Computed values

1. PdRbH in Cmcm, #63: r2SCAN meta-GGA E<sub>g</sub> (r2SCAN, no SOC) 1.07 eV
2. AgPbCl3 in Cm: r2SCAN meta-GGA E<sub>g</sub> (r2SCAN, no SOC) 3.11 eV
3. ZnInAlS4 in I-4: r2SCAN meta-GGA E<sub>g</sub> (r2SCAN, no SOC) 2.69 eV
4. TlRb<sub>3</sub>Cl<sub>6</sub> in P2<sub>1</sub>/c, #14: r2SCAN meta-GGA E<sub>g</sub> (r2SCAN, no SOC) 2.79 eV
5. KNpF8 in P4/nmm: r2SCAN meta-GGA E<sub>g</sub> (r2SCAN, no SOC) 2.11 eV
6. La<sub>4</sub>O<sub>4</sub>SeS<sub>2</sub> in Amm2, #38: r2SCAN meta-GGA E<sub>g</sub> (r2SCAN, no SOC) 2.54 eV
7. ZrCaRbF<sub>7</sub> in Cmcm, #63: r2SCAN meta-GGA E<sub>g</sub> (r2SCAN, no SOC) 6.87 eV
8. NaYSe<sub>2</sub>O<sub>6</sub> in Pna2<sub>1</sub>, #33: r2SCAN meta-GGA E<sub>g</sub> (r2SCAN, no SOC) 4.71 eV